First-principles data

An O atom (bonded to 3 Ga; 2.98 Å from the defect) at interstitial H (charge -1; as a hydroxyl; nearest metals Ga at 2.5 Å, Ga at 2.5 Å, Ga at 2.7 Å, Ga at 3.2 Å and Ga at 3.2 Å) in Ga2O3 with an amorphous structure was studied in r²SCAN (remark: not checked against measurements; a learned potential made the glass; metals trap two of the electrons; without the cell's charged background, about 0.2 eV higher per unit of positive charge; with the core hole its sign may differ), where its initial-state O 1s binding energy relative to the average for oxygen in the defect-free film equals -0.10 eV and its initial-state O 1s core-level binding energy shift relative to the same atom in the defect-free structure equals -0.02 eV.
Within r²SCAN, an O atom (bonded to 2 In and 2 Ga; 3.39 Å from the defect) at an O vacancy with one H 3.5 Å away (charge -1; as H on metal; the missing O was bonded to 2 In and 1 Zn; the metals nearest to the vacant site are In at 1.6 Å, Zn at 1.7 Å, Zn at 1.8 Å, In at 3.6 Å and Zn at 4.0 Å) in amorphous In-Ga-Zn oxide (In:Ga:Zn = 2:1:2) (remark: not checked against measurements; a learned potential made the glass; metals trap two of the electrons, and in HSE06 such forms are almost never as stable as charge +1; without the cell's charged background, about 0.2 eV higher per unit of positive charge; with the core hole its sign may differ) is found to have an initial-state O 1s binding energy relative to the average for oxygen in the defect-free film of 0.15 eV and an initial-state O 1s core-level binding energy shift relative to the same atom in the defect-free structure of -0.18 eV.
An O atom (bonded to 3 Ga; 3.49 Å from the defect) at an O vacancy with two H 2.7 and 4.2 Å away (charge +2; as one H on metal and a hydroxyl; the missing O was bonded to 3 Ga; the metals nearest to the vacant site are Ga at 2.0 Å, Ga at 2.1 Å, Ga at 2.4 Å, Ga at 2.8 Å and Ga at 3.4 Å) in amorphous Ga-Zn oxide (Ga:Zn = 5:1) was studied in r²SCAN (remark: not checked against measurements; a learned potential made the glass; without the cell's charged background, about 0.2 eV higher per unit of positive charge; with the core hole its sign may differ), where its initial-state O 1s binding energy relative to the average for oxygen in the defect-free film equals 0.90 eV and its initial-state O 1s core-level binding energy shift relative to the same atom in the defect-free structure equals 0.18 eV.
Within r²SCAN, an O atom (bonded to 2 Ga and 2 Zn; 3.91 Å from the defect) at an O vacancy (charge 0; the missing O was bonded to 2 Ga and 1 Zn; nearest metals Ga at 1.0 Å, Ga at 2.0 Å, Zn at 2.4 Å, Zn at 3.1 Å and Zn at 3.6 Å) in a-InGaZnO (In:Ga:Zn = 1:3:6) (remark: not checked against measurements; a learned potential made the glass; with the core hole its sign may differ) is found to have an initial-state O 1s binding energy relative to the average for oxygen in the defect-free film of 1.16 eV and an initial-state O 1s core-level binding energy shift relative to the same atom in the defect-free structure of 0.04 eV.